Calculations on Mg2Ag3Sn (space group C2/m) with DFT-PBEsol yield a volume of 18.6 Å³ per atom.